The reaction F* + HfCp(NMe2)3 → NMe2* + Hf(C5H5)F(NMe2)2 (HfCp(NMe2)3 = (cyclopentadienyl)tris(dimethylamido)hafnium) on a-SiO2 with 4.1 F/nm² (1.45 nm² periodic slab, gas held at 10 Pa) was studied in transition-state theory on rev-vdW-DF2//r2SCAN+rVV10 (remark: this method missed its lab check on sticking probabilities; a higher saddle may lie on the way; a lower path may exist; one patch of a glass that a learned potential made; the slab has a lower form), where its log10(net TOF / s⁻¹) at 150 °C, without competing reactions equals 2.6, its log10(net TOF / s⁻¹) at 250 °C, without competing reactions equals 1.2, its log10(net TOF / s⁻¹) at 350 °C, without competing reactions equals 0.3 and its log10(net TOF / s⁻¹) at 450 °C, without competing reactions equals -0.3. Hafnium-site phosphorus in monoclinic hafnia (spin magnetic moments of 1 and 0 μB in charge states 0 and -1, respectively) was studied in DD-r2SCAN (remark: one charge is never the lowest (negative U); such values missed their lab check), where its 0 K emission peak width (FWHM) for capture of a CBM electron by the 0 charge state equals 0.66 eV. a free-standing (110) film of 4 cation layers cut from non-polar orthorhombic (Pbcn) ZrO2 (indexed on a 5.0 × 5.6 × 5.2 Å cell, with 2 H2O taken up on each face per 39 Å² cell) was studied in r2SCAN on r2SCAN+rVV10 geometries (remark: the same calculation in r2SCAN+rVV10 missed its lab check; the Pbcn crystal isn't quite a minimum; it may have no barrier to the lower form; only metastable), where its surface energy γ (mean of both faces, relative to the crystal and free H2O at 0 K) equals -0.01 J/m2 and its mean H2O uptake energy per molecule, relative to the adsorbate-free film (negative if downhill) equals -1.824 eV. Within B2GP-PLYP-D3(BJ)//ωB97X-D3(BJ), the gas-phase ion-pair formation e⁻ + MoEtCl4 → MoCl4⁻ + C2H5⁺ + e⁻ (remark: not checked against measurements) is found to have a thermodynamic threshold (T = 0 K) of 6.49 eV. Within optB88-vdW//rev-vdW-DF2, the formation of MoNBr* and H* from Mo(NH)Br* on the Mo/N-terminated β-Mo2N(001) slab (remark: the same calculation in rev-vdW-DF2 missed its lab check) is found to have an intrinsic activation energy of the surface step, from the adsorbed reactant of 1.08 eV. PbNb3S6 in P6_3/mcm, #193 (r2SCAN-optimized geometry) was studied in r2SCAN meta-GGA, where its mean Fermi velocity vF equals 3.67 ×10⁵ m/s. Within r2SCAN on HSE06 geometries, carbon at an interstitial site in AlN (aluminum nitride) (charge 0, spin 1, about Cs symmetry, nucleus: Al with 4 N at 1.92 to 1.96 Å, 2.49 Å from the atom with the most spin) (remark: the ground state is unsure) is found to have an aluminum-27 nuclear quadrupole coupling eQV_zz/h of 4.58 MHz and a net spin within the atom's Voronoi cell of 0.022 electrons. the reaction Al(CH3CH(CH2)CH3)I2* → AlI2* + CH3CH(CH2)CH3* on Al-terminated θ-CuAl2(001) was studied in harmonic transition-state theory on RPBE//rev-vdW-DF2, where its log₁₀ of the forward rate constant kf (s⁻¹) at 200 °C equals 1.9, its log₁₀ of the forward rate constant kf (s⁻¹) at 300 °C equals 3.7, its log₁₀ of the forward rate constant kf (s⁻¹) at 400 °C equals 5.0, its log10 kb (s⁻¹ per site, unit coverages) at 300 °C equals 4.2 and its log10 γ at 300 °C, γ = reaction probability per gas-surface collision equals -6.6. the gas-phase reaction NbCl5 + HI → NbCl4I + HCl was studied in ωB97X-D3(BJ), where its interatomic distance R(Nb-I) of the newly created bond in the first product equals 2.60 Å, its Mayer bond index for the Nb-I bond formed in the first product equals 1.27, its Hirshfeld charge q(Nb) in the first product equals 0.68 e, its length of the newly formed H–Cl bond in the second product equals 1.28 Å and its Mayer bond order of the second product's new hydrogen–chlorine bond equals 0.99. HfO2:Lu (Pca2₁, 6.25% cation-site substitution, 1.56% of O sites vacant for charge balance) ((001) epitaxial film, 0% biaxial strain, alloy modeled by one Hf30Lu2O63 SQS) was studied in GGA-PBEsol (remark: not checked against measurements), where its ⟨ε^S⟩, static relative permittivity equals 22.0, its ε⊥ (static, normal to the film plane, fixed strain) equals 22.5, its average high-frequency dielectric constant ε∞ equals 5.07, its εaa(0) at fixed strain, a being the long axis equals 19.7, its static dielectric tensor component ε22 at constant strain equals 23.9 and its static dielectric constant along the polar c axis at fixed strain equals 22.5. the gas-phase dissociation InF(OH)2⁺ → InF(OH) + OH⁺ was studied in ωB97M-V//ωB97X-D3(BJ) (remark: not checked against measurements), where its dissociation energy at 0 K equals 5.76 eV. the oxidation of the Si–Ge bond in the SiGe cluster model SiH2F-GeH3 by HO2⁻ in water (stepwise oxidation mechanism, 3 additional explicit waters, etchant concentration 1 mol/L) was studied in ωB97M-V/SMD//B3LYP-D4 (remark: this method missed its lab check; another path, with a much lower barrier, may be taken instead; ωB97M-V's barriers for Ge and SiGe are far above those from measured etch rates), where its gas-phase electronic energy component of the Gibbs free energy of activation at 25 °C equals 17.2 kJ/mol, its implicit-solvent correction to the activation free energy at 25 °C equals 22.1 kJ/mol, its ZPE contribution to ΔG‡ at 25 °C equals -4.9 kJ/mol, its ΔH_therm contribution to ΔG‡(25 °C) equals -0.7 kJ/mol and its −TΔ‡S (25 °C) equals 2.7 kJ/mol. A surface Al atom (bonded to 6 Ru and 2 Al, and to F of the adsorbate; 0.1 Å above the adsorbate-free surface's top heavy atom; one of 2 alike) beside intact adsorbed MoF6 on clean RuAl(110) surface (adsorption density 1.00 nm⁻²) was studied in r2SCAN+rVV10 (remark: partly dissociated, with a bond stretched by over 18%; at best metastable, as a reacted form is lower), where its min. Al-Ru bond distance equals 2.50 Å, its max. Al-Ru bond distance equals 2.73 Å, its minimum Al–Al bond length equals 2.91 Å, its longest Al–Al bond length equals 3.01 Å and its Al–F(ads) bond length equals 1.85 Å. The reaction P=O + NH3 → P(NH2)-OH of one molecule with one P=O bond in BPSG oxide with atomic ratios B/Si = 3/14 and P/Si = 2/14 (simulation cell Si28B6P4O75) (at one 1.45 Å bond picked for a low transition state, with the attacked P bonded to O at 1.45, O at 1.56, O at 1.57 and O at 1.58 Å, and the double bond's O to P at 1.45 Å, the 2nd of 2 such) was studied in transition-state theory on r2SCAN+rVV10 (remark: not checked against measurements; the glass is a bond-switching model; no tunnelling or back reaction), where its log10 of the pre-exponential factor in s⁻¹ at 900 °C, including the zero-point contribution equals 11.6. the reaction between adsorbed cyclopentadienyl and an adsorbed oxygen atom on iridium (111) giving cyclo[CCHCHCHCH] and OH (both adsorbed) was studied in r2SCAN+rVV10//rev-vdW-DF2 (remark: not checked against measurements), where its ΔE_rxn (species adsorbed separately) equals 0.85 eV. the gas-phase dissociation BaH2⁺ (rearranged) → BaH + H⁺ was studied in ωB97M-V//ωB97X-D3(BJ) (remark: not checked against measurements), where its dissociation energy at 0 K equals 10.66 eV. Within LAK, ZrCo3B2 in P6/mmm (r2SCAN structure) (remark: the lattice has imaginary phonons at 295 K in one or more functionals) is found to have a ballistic conductance per unit area across the (0001) plane of 1.02 ×10¹⁵ S/m², a ballistic conductance per unit area across the (10-10) plane of 0.381 ×10¹⁵ S/m², a ballistic conductance per unit area across the (11-20) plane of 0.378 ×10¹⁵ S/m² and a ballistic conductance per unit area across the (10-11) plane of 0.881 ×10¹⁵ S/m². The reaction Si(nBu)(OH)3 → C4H11O3Si* + H* (by C-H scission; Si(nBu)(OH)3 = butyltrihydroxysilane) on bare Cu(111) slab (0.88 nm² supercell) was studied in r2SCAN+rVV10 (remark: crowded by its periodic images), where its Bader atomic charge of the Cu atom taking part in the reaction, at the transition state equals 0.16 e, its Bader atomic charge of the C atom taking part in the reaction, at the transition state equals -0.94 e and its Bader atomic charge of the H atom taking part in the reaction, at the transition state equals -0.13 e. gaseous AsH2Et (name: ethylarsine) was studied in ωB97X-D3(BJ), where its As–H interatomic distance (central atom to ligand) equals 1.520 Å, its As–C interatomic distance (central atom to ligand) equals 1.968 Å, its angle subtended at As by C and H equals 96 ° and its ∠H–As–H equals 92 °. [Pd(NH3)2(H2O)2]²⁺(aq) ⇌ [Pd(NH3)2(OH)(H2O)]⁺(aq) + H⁺(aq) was studied in r2SCAN-D4/SMD//B3LYP-D4 with 12 explicit outer waters (remark: the same calculation in ωB97M-V/SMD missed its lab check; the method's mean absolute error on like measurements is 2.6 log units), where its acid dissociation constant (pKa) at 25 °C equals 1.4. Within scalar-relativistic CCSD(T), an isolated pair of neutral H and Ba atoms (lowest electronic state found, head-on collision, by centre-of-mass energy) (remark: not checked against measurements) is found to have a classical turning point at 1 eV of 1.492 Å, a classical turning point at 3 eV of 1.355 Å, a classical turning point at 10 eV of 1.109 Å, a classical turning point at 30 eV of 0.852 Å, a classical turning point at 100 eV of 0.586 Å and a classical turning point at 300 eV of 0.3752 Å. The reaction C5H7O2* + H* → Hacac at a full inhibitor layer of acetylacetone (enol) (bound by Hacac + OH* → C5H7O2* + H2O; 3.6 per nm²) on amorphous Al2O3 surface with an OH density of 7.2 nm⁻² (1.11 nm² supercell) was studied in r2SCAN+rVV10 (remark: one patch of a glass that a learned potential made; the slab has a lower form), where its dTS(H–O) of the bond formed in the reaction equals 1.23 Å, its O–H separation at the saddle point for the bond that breaks equals 1.20 Å, its shorter of the two scissile oxygen–aluminum bond distances at the transition state equals 2.29 Å, its longer of the two scissile O–Al bond lengths in the TS geometry equals 4.60 Å, its lower limit of the transition-state imaginary frequency equals 766 cm⁻¹ and its ZPE correction to the barrier equals -0.16 eV. Within r2SCAN meta-GGA, an O atom (bonded to 1 In, 1 Ga and 2 Zn; 3.83 Å from the defect) at an O vacancy holding one H (charge -1; as H on metal; the missing O was bonded to 2 In, 1 Ga and 1 Zn; nearest metals In at 2.1 Å, Zn at 2.1 Å, Ga at 2.1 Å, In at 2.2 Å and Zn at 3.3 Å) in a-In–Ga–Zn–O with cation ratio In:Ga:Zn = 2:1:3 (remark: such values missed their lab check; a learned potential made the glass; metals trap two of the electrons, and in HSE06 such forms are almost never as stable as charge +1; includes a lasting rearrangement of the glass) is found to have a ¹⁷O quadrupole coupling C_Q (eQV_zz/h) of 3.43 MHz and an EFG asymmetry parameter η of 0.39. gaseous SnH3(NH2) (name: amidotrihydridotin) was studied in r2SCAN-D4//ωB97X-D3(BJ) (remark: not checked against measurements; the ion is at best metastable), where its adiabatic EA equals -0.11 eV and its vertical electron detachment energy of the anion equals 0.99 eV.